First-principles data

Mg_4 on single-layer WSe2, lowest form found, unreacted with the surface by r²SCAN+rVV10 (remark: this method missed its lab check; the program warned about an electronic state) -> dissociation energy for loss of one atom as an isolated adatom 0.49 eV
P42/nmc tetragonal Hf0.5Zr0.5O2, Y on 12.5% of cation sites, compensating O vacancies on 3.12% of O sites, clamped to the polar phase's (111) plane at 0% biaxial strain, in its own lowest orientation, one quasi-random Hf14Zr14Y4O62 cell by DFT-r2SCAN (remark: not checked against measurements; the tetragonal cell is distorted, and is tetragonal only on average) -> mean optical dielectric constant 4.76